- gas-phase reaction SiF3N(CH3)2 → SiF3NCH3 + CH3: a collision-limit estimate on CCSD(T)//PBE0-D3(BJ) with Lindemann falloff (remark: not checked against measurements) log10 of the upper limit to the rate constant in s⁻¹ at 300 °C in 100 Pa of N2 -14.4
- the gas-phase reaction WOCl2 → WCl2 + O: a collision-limit estimate on r2SCAN-D4//PBE0-D3(BJ) with Lindemann falloff (remark: not checked against measurements; a ground state's spin is unsure) log10 of the upper limit to the rate constant in s⁻¹ at 300 °C in 100 Pa of N2 -53.2
- the gas-phase reaction Al(N(CH3)2)2(EtCp) → Al(cyclo[C(CH2CH2)CHCHCHCH])(N(CH3)2) + HN(CH3)2: transition-state theory on CCSD(T)//PBE0-D3(BJ) with Lindemann falloff (remark: the same calculation in ωB97M-V missed its lab check on main-group rates; a bond opens before this saddle, over an unknown barrier) log10 of the upper limit to the rate constant in s⁻¹ at 300 °C in 100 Pa of N2 -2.0
- the gas-phase reaction Ru(C2H5)Cp(CO)2 → RuCp(CO)2 + C2H5: a collision-limit estimate on CCSD(T)//PBE0-D3(BJ) with Lindemann falloff (remark: not checked against measurements) log10 of the upper limit to the rate constant in s⁻¹ at 300 °C in 100 Pa of N2 -1.0